scalar-relativistic r²SCAN gives an isolated neutral C–O atom pair (lowest electronic state identified) an ε_HOMO(R = 0.6 Å) of -7.61 eV, an ε_HOMO(R = 0.7 Å) of -8.07 eV, an ε_HOMO(R = 0.8 Å) of -8.47 eV, an ε_HOMO(R = 0.9 Å) of -8.82 eV and an ε_HOMO(R = 1 Å) of -9.13 eV. LAK on r²SCAN geometries gives a Ga atom (bonded to 4 O at 1.84 to 1.94 Å) in a-Ga-Zn-O (cation ratio Ga:Zn = 5:1) (defect-free, melt-quenched sample 1) (remark: such values missed their lab check; a learned potential made the glass) a C_Q(⁷¹Ga) of -12.9 MHz. r²SCAN gives Co replacing Al at the coincidence interface of Al3Sc(111) with O-terminated α-quartz SiO2(0001) (on the most open Al position, 1 solute per 0.87 nm², 3:4 surface-cell ratio, 30° in-plane rotation, SiO2 under 1.7% and 1.7% strain) (remark: not checked against measurements; an idealized interface, with no sites tried inside the SiO2; the partner has distorted; a lower structure may exist) a solute binding energy relative to a substitutional site in bulk Al3Sc, negative if bound of 0.42 eV. r²SCAN+rVV10 on rescaled rev-vdW-DF2 geometries predicts that one N-for-Si substitution 3.1 Å deep in C54-type TiSi2(111) with Si termination (lattice constants ordered a < b < c, nitrogen displaced from the site upon relaxation) (remark: the same calculation in rev-vdW-DF2 missed its lab check on pure metals; the clean surface is partly reconstructed; a host atom moved far off its site) has a N-on-Si defect formation energy E_f (chemical potentials: gas-phase NH3 − 3/2 H2 for N, elemental solid for Si) of 2.38 eV. PBE0-D3(BJ)//ωB97X-D3(BJ) gives the gas-phase dissociative electron attachment e⁻ + HfCpF2 → HfCpF⁻ + F (remark: not checked against measurements) a 0 K thermochemical threshold energy of 6.12 eV. LAK ΔSCF on r²SCAN geometries gives an In atom (with a share of the trapped electrons; neighbours O at 2.10, 2.13, 2.31 and 2.34 Å; nearest metal Zn at 2.85 Å; 2.83 Å from the defect) at interstitial H (charge -1; as a hydroxyl; nearest metals Zn at 2.5 Å, Ga at 2.6 Å, Zn at 2.6 Å, Ga at 2.8 Å and In at 2.8 Å) in a-InGaZnO4 model prepared by cooling at 270 K/ps (remark: not checked against measurements; a learned potential made the glass; it may ionize in a larger cell; metals trap two of the electrons, and in HSE06 such forms are almost never as stable as charge +1; without the cell's charged background, about 0.2 eV higher per unit of positive charge) a XPS chemical shift ΔEb of the In 3d level relative to its mean in the defect-free film of -0.76 eV. ωB97M(2)//PBE0-D3(BJ) gives the gas-phase reaction GeMe3(Me-amd) → GeMe2(Me-amd) + Me (Me-amd: N,N'-dimethylacetamidinato) a bond dissociation energy at 298 K (as an enthalpy) of 340.8 kJ/mol. optB88-vdW//rev-vdW-DF2 gives Al(CH3)2F* dissociation to Al(CH3)2* + F* at the (110) surface of molybdenum (remark: this method puts whole depositions too far uphill; a pose with a barely broken bond is lower) a reaction energy relative to isolated adsorbed species, without coadsorbate interactions of 0.43 eV. DD-RSH-CAM predicts that substitutional O on the N site in ordered Ga0.125Al0.875N (space group #8) (ordered alloy, Wyckoff position 4b coordinated by 3 Al and 1 Ga atoms at 1.90 Å on average) (remark: a lower state may be missing; this method missed its lab check) has a (+/-) CTL above the VBM of 5.15 eV and a (+/-) CTL below the CBM of 0.83 eV. r²SCAN + T-matrix and Boltzmann transport predicts that substitutional Si on the N site in BN (space group #216) (charge state -1, free-carrier scattering neglected) (remark: this method missed its lab check on dopants that give free carriers; the defect's scattering is probably a little low) has a lattice thermal conductivity (LTC) with 1 × 10^17 defects/cm^3 at T = 300 K of 813 W m⁻¹ K⁻¹, a 300 K lattice thermal conductivity at a defect density of 1E18 cm-3 of 802 W m⁻¹ K⁻¹, a kL (300 K, defect conc. 1e19 cm⁻³) of 723 W m⁻¹ K⁻¹, a lattice thermal conductivity at 300 K for a defect concentration of 1 × 10²⁰ cm⁻³ of 480 W m⁻¹ K⁻¹ and a phononic thermal conductivity at 300 K with 1 × 10²¹ defects per cubic centimetre of 228 W m⁻¹ K⁻¹. transition-state theory on r²SCAN-D4//ωB97M-V predicts that the gas-phase reaction In(iPr-fmd)3 + H2O → In(OH)(iPr-fmd)2 + HiPr-fmd (iPr-fmd: N,N'-diisopropylformamidinato) (remark: not checked against measurements; the saddle lies below the separated products; the reactants first form a complex; the barrier from the reactants' complex may be much higher) has a log10 of the pseudo-first-order rate constant in s⁻¹ at 100 Pa of co-reactant and 200 °C of 6.2, a log10 of the pseudo-first-order rate constant in s⁻¹ at 100 Pa of co-reactant and 300 °C of 6.9 and a log10 of the pseudo-first-order rate constant in s⁻¹ at 100 Pa of co-reactant and 400 °C of 6.3. RPBE ΔSCF on r²SCAN+rVV10 geometries predicts that a surface Ta atom (bonded to 5 N, and to O of the adsorbate; 0.1 Å below the adsorbate-free surface's top heavy atom; Ta-N 1.96 to 2.72 Å, Ta-adsorbate O 1.92 Å) beside reacted O3 (split into 3 × O (on Ta)) on distorted cubic TaN(100) without adsorbates (surface concentration Γ = 0.65 nm⁻²) (remark: its lab check passed, but had no case like this; the thin slab distorts; the surface is metastable, as it has a lower form; the slab is probably too thin, so it may be 0.4 eV off; other products may be lower) has a Ta 4f7/2 core-level shift with respect to the substrate line of 0.17 eV. HISS predicts that a Sn-vacancy complex in c-Si (total magnetic moment 1 μB for q = -1 and 0 μB for q = -2) (remark: it has rearranged away from the named sites; such barriers missed their lab check, and real ones can be far lower) has a classical electron trapping barrier from configuration-coordinate potential energy curves, defect charge -1 before capture of 0.18 eV and a Marcus electron-capture barrier, q = -1 of 0.19 eV. RPBE predicts that substitutional O on the S site paired with substitutional W on the Mo site in 2H-MoS2 (2H polytype, at the measured lattice, charge 0, Cs symmetry, local vibrational mode: the 3rd highest of 3) (remark: may lie within the host's longitudinal optical band) has a harmonic wavenumber of 466 cm-1. PBE0-D3(BJ)/SMD//B3LYP-D4 gives the aqueous cleavage of the Si-O bond of Si(OSiH3)F2-OSiH3 (a cluster model of SiO2) by HF (3 further explicit waters, etchant at 1 mol/L, an alternative to the lowest path found, associative path) (remark: this method missed its lab check) a Gibbs energy of activation at 25 °C taken as the largest increase from the reactants or any preceding minimum of 63.9 kJ/mol. PBEsol on HSE06 geometries predicts that substitutional Ga on the Zn site paired with a vacancy on the Zn sublattice in zincite (ZnO) (charge 0, spin 1/2, about C1 symmetry, nucleus: Zn with 4 O at 1.97 to 1.98 Å, 3.55 Å from the atom with the most spin) has a quadrupole coupling constant of ⁶⁷Zn of -0.56 MHz and a Voronoi spin population of the atom of 0.002 electrons. rev-vdW-DF2 on r²SCAN+rVV10 geometries predicts that one Cu adatom on freestanding monolayer h-BN with a ring vacancy of six atoms (remark: the same calculation in r2SCAN+rVV10 missed its lab check) has a maximum binding energy over all sites, relative to the free atom (positive = bound) of 3.80 eV and a relative energy of the deepest site (zero: adatom on pristine sheet) of -3.45 eV. r²SCAN+rVV10 predicts that an O atom (bonded to 3 W of the surface) of adsorbed atomic O on bare W(110) slab (surface concentration Γ = 0.88 nm⁻²) has a closest O–W contact distance to the surface of 2.05 Å, a d_max(O–W) to the surface of 2.06 Å and a height relative to the topmost heavy atom of the surface before adsorption of 1.2 Å. CCSD(T)//ωB97X-D3(BJ) predicts that the gas-phase dissociation CoMe2 → CoMe + CH3 (remark: not checked against measurements; spin-contaminated) has a bond cleavage energy at 0 K of 2.24 eV. r²SCAN+rVV10 predicts that the reaction 1/2 F2(g) → F(surface) on bare buckled-dimer Ge(100), p(2×2) cell, following fluorine adsorption to 1.6 × 10¹⁴ cm⁻² (surface unit cell of 1.28 nm²) (remark: this method missed its lab check on metals) has an avg. reaction energy, zero to current coverage of -3.81 eV. transition-state theory on optB88-vdW//r²SCAN+rVV10 predicts that acetic acid adsorbed on amorphous Si3N4 with surface densities of 4.3 NH2 and 4.3 NH per nm² (1.16 nm² surface unit cell) (remark: not checked against measurements; one patch of a glass that a learned potential made; the slab has a lower form) has an Arrhenius activation energy for molecular desorption (250 °C) of 0.97 eV, a base-10 logarithm of the rate constant for desorption of the intact molecule in s⁻¹ at 150 °C of 6.6, a base-10 logarithm of the rate constant for desorption of the intact molecule in s⁻¹ at 250 °C of 8.9, a base-10 logarithm of the rate constant for desorption of the intact molecule in s⁻¹ at 350 °C of 10.3 and a base-10 logarithm of the rate constant for desorption of the intact molecule in s⁻¹ at 450 °C of 11.4. transition-state theory on r²SCAN-D4//PBE0-D3(BJ) gives the gas-phase reaction AlMe2(NEt2) → AlMe2(NHEt) + C2H4 (remark: not checked against measurements) a lg(k∞/s⁻¹) at T = 200 °C of -17.3, a lg(k∞/s⁻¹) at T = 300 °C of -11.9 and a lg(k∞/s⁻¹) at T = 400 °C of -8.1. RPBE gives S at the Σ13 (320)[001] STGB in fcc Cu (solute coverage of one atom per 0.69 nm²) (remark: only its sign in r2SCAN was checked against measurements) a solute-induced change in the work of separation per solute atom in the Rice-Wang model, lowest-energy site on either fracture surface (negative = embrittling) of -1.57 eV. HSE06 predicts that interstitial-type H defect near the interface of an orthorhombic Hf0.5Zr0.5O2(100) layer on non-crystalline SiO2 (d = 2.7 Å from interface 2 into a-SiO2, bonding: 1 O (q = +1), 1 Si + 1 Zr (q = -1)) (remark: one site in one model; shallow levels aren't counted; its depth differs with its charge) has a q_stable at EF = E_VBM of orthorhombic Hf0.5Zr0.5O2 of 1 e and a favoured charge state with the Fermi level at the conduction band edge of orthorhombic Hf0.5Zr0.5O2 of -1 e. ωB97M-V//r²SCAN+rVV10 gives the reaction O-Hf(NEtMe)3* + H2S → O-Hf(NEtMe)2(SH)* + HNEtMe (co-reactant's ligand exchange; following O-H* + Hf(NEtMe)4 → O-Hf(NEtMe)3* + HNEtMe; the grafted Hf is bonded to one O and one OH of the surface) on α-cristobalite SiO2(101) surface with a single-silanol density of 4.9 nm⁻² (surface cell area 1.63 nm²) (remark: not checked against measurements) an adsorption energy before reaction (negative if bound) of -0.46 eV, a reaction energy with both reactants and products at infinite separation of -0.20 eV, a reaction energy at the most stable site found, from separated reactants to separated products of -0.43 eV, an energy change from separated reactants to products still adsorbed on the surface of -0.66 eV and a product desorption energy of 0.46 eV. binary-encounter-Bethe (BEB) theory on Hartree-Fock orbitals with an ωB97M-V threshold predicts that gaseous tBuNHNH2 (name: tert-butylhydrazine) (remark: not checked against measurements) has a total cross section for ionization by electron impact at 70 eV of 15.5 Å², a total cross section for ionization by electron impact at 100 eV of 15.2 Å², a total cross section for ionization by electron impact at 200 eV of 12.2 Å², a total cross section for ionization by electron impact at 500 eV of 7.19 Å² and a total cross section for ionization by electron impact at 1000 eV of 4.37 Å². harmonic transition-state theory on optB88-vdW//rev-vdW-DF2 gives AlH(CH3)2Br* → AlH(CH3)Br* + CH3* on Al-terminated Al3Ta(110) (remark: the same calculation in rev-vdW-DF2 missed its lab check on barriers; the barrier may be too low, as DFT didn't follow the whole path) a 200 °C forward rate constant, log10(k/s⁻¹) of 4.2, a 300 °C forward rate constant, log10(k/s⁻¹) of 5.4, a 400 °C forward rate constant, log10(k/s⁻¹) of 6.3 and a log₁₀(k_−1/s⁻¹), reverse step, per site with θ = 1 for each reacting adsorbate, T = 300 °C of 3.0. LAK + Landauer transport gives Si segregated to the Σ11 (113)[1-10] symmetric tilt GB in face-centred cubic Ir (dopant on Ir site, 2.72 dopant atoms/nm²) (remark: the same calculation in r2SCAN missed its lab check on pure metals' clean boundaries; may not be converged) a ΔγGB (specific resistance change from the clean GB) of 0.195 fΩ m², an AR of 0.493 fΩ m², a mean reflection coefficient for electrons of 49.7 % and an area-normalized Landauer conductance of 1.009 ×10¹⁵ S/m². HSE06-D3//r²SCAN+rVV10 gives atomic O adsorbed on hydroxylated tetragonal SrTiO3(001), SrO-ended, with 3.3 OH that bridge two Sr and 3.3 lattice OH per nm² (at an adsorbate coverage of 0.83 per square nanometre) (remark: not checked against measurements; the real surface's reconstruction is left out; the surface is metastable, as it has a lower form; a bond of the surface opens) an electronic adsorption energy ΔE_ads, exothermic negative of -2.40 eV and an adsorption energy relative to ½ O2 of 0.32 eV. r²SCAN gives an O atom (bonded to 1 In and 2 Ga; 1.70 Å from the defect) at interstitial H (charge -1; as a hydroxyl; nearest metals Ga at 2.4 Å, In at 2.4 Å, Ga at 2.4 Å, In at 2.7 Å and Ga at 2.7 Å) in amorphous In-Ga oxide (In:Ga = 2:1) (remark: such values missed their lab check; a learned potential made the glass; the structure isn't a minimum in HSE06; metals trap two of the electrons, and in HSE06 such forms are almost never as stable as charge +1) a ¹⁷O quadrupolar coupling constant C_Q of -3.82 MHz and an electric-field-gradient (EFG) asymmetry η of 0.79. r²SCAN+rVV10 predicts that the reaction Si-H + HF → Si-F + H2 of one molecule with one Si-H bond in a-SiN:H with 20 at.% H (Si44N62H26 model) (for a single 1.48 Å bond chosen for its low-energy transition state, bond lengths at the attacked atom Si–H 1.48 Å and Si–N 1.69, 1.72 and 1.78 Å, departing H bound to 1 Si) (remark: not checked against measurements; the glass is a bond-switching model) has a ΔE(free molecule + empty glass → pre-reaction complex) of -0.87 eV. ωB97M-V/SMD//B3LYP-D4 gives the reaction SiH(OSiH3)(SiH3)-SiH3 + OH⁻ (Si-Si cleavage, aqueous, Si native oxide cluster model) (explicit solvation by 3 further H2O, 1 mol dm⁻³ etchant, by an associative mechanism) (remark: this method missed its lab check; rough, as its top isn't a saddle) a gas-phase ΔEel part of the activation Gibbs energy at 25 °C of -33.4 kJ/mol, a continuum solvation correction ΔΔG_solv to the free-energy barrier at 25 °C of 8.9 kJ/mol, a ZPE contribution to ΔG‡ at 25 °C of 7.5 kJ/mol, a thermal enthalpy term in the activation free energy at 25 °C of 1.9 kJ/mol and a −TΔS‡ at 25 °C of 48.3 kJ/mol.